Ca2Ag2SiO5 in C2 | r2SCAN | atomic volume: 15.4 Å3/atom